Simulation summary

DFT-r2SCAN predicts that C$_{6}$H$_{28}$N$_{6}$S$_{6}$Pb$_{2}$ in P$\bar{1}$, No. 2 (remark: doubtful: the cell isn't fully relaxed) has an enthalpy of formation of -0.25 eV/atom.
DFT-PBEsol gives Zr2MnIr2NiAl2 in Fmm2 an enthalpy of formation of -0.68 eV/atom.